compound  symmetry  system  functional  remark  result
CeNi4Ge (cerium nickel germanide)  Cmmm, orthorhombic  -  rSCAN  doubtful  average DOS within approximately ±0.2 eV of the Fermi level 1.055 states/eV per atom
Nb-Ir-Cu compound Nb4IrCu3  P4/mmm, tetragonal  -  LDA  -  average DOS within approximately ±0.2 eV of the Fermi level 0.749 states/eV per atom
L12 PdFe3  -  -  GGA-PBE  -  average DOS within approximately ±0.2 eV of the Fermi level 1.117 states/eV per atom; spin polarization ratio near the Fermi energy -76.24 %; Voigt–Reuss–Hill shear modulus 20.64 GPa; Young's modulus (Voigt–Reuss–Hill average) 59.39 GPa; elastic constant C11 166.1 GPa; elastic constant C12 159.6 GPa
Pd-Au-In compound Pd2AuIn  Fm-3m, cubic  at 2.5 GPa  GGA-PBEsol  -  average DOS within approximately ±0.2 eV of the Fermi level 0.376 states/eV per atom; average electron speed at the Fermi level 9.085 10⁵ m/s